crystal  space group  theory  computed energy band gap [eV]
rhombohedral NaIrF₆  No. 148  LDA+U  0.00
trigonal VSnS₃Te  No. 156  HSE06+D3(BJ)  0.00